Calculated properties

TeAsI (space group P2<sub>1</sub>/m) | SCAN (remark: doubtful: it includes the strain energy of another functional's geometry) | energy relative to the P3m1 structure -4.48 meV/atom
ordered Si<sub>0.5</sub>Sn<sub>0.5</sub> (space group P6<sub>3</sub>/mmc) | MACE-MPA-0 (machine-learned potential) | energy relative to the P3m1 structure 263.4 meV/atom
zinc-blende CdS (space group F-43m) | SevenNet-l3i5 (machine-learned potential) | energy relative to the P3m1 structure -1.00 meV/atom